Computed values

crystal, space group, system, method, remark, result
C14H8N2, P21, pressure: 3 GPa, rVV10, doubtful: this method may have relaxed the cell to another structure than the given one, lowest zone-center optical phonon frequency (negative if imaginary) 36.59 cm^-1
ThSnS3, P21/m, -, r2SCAN, -, calculated density 5.851 g cm⁻³; average distance from each atom to its closest neighbor 2.739 Å; a-axis lattice constant 8.032 Å; unit cell dimension b 4.005 Å; c 8.547 Å; lattice angle β of the conventional cell 112.7 deg